formula, space group, case, functional, result
La4Co3O9, Pnma, u: Co 4.3, r²SCAN+U with 4.3 eV on Co, overpotential of oxygen evolution 0.70 V; free energy of the step from OH to O 1.93 eV; free energy of adsorbed OH 0.42 eV
Fe2GeO4, "Pnma, No. 62", -, r²SCAN+U, overpotential of oxygen evolution 0.84 V; free energy of the step from OH to O 1.37 eV; free energy of adsorbed OH 0.00 eV; distance from 1.6 eV of the free energy of the step from OH to O 0.23 eV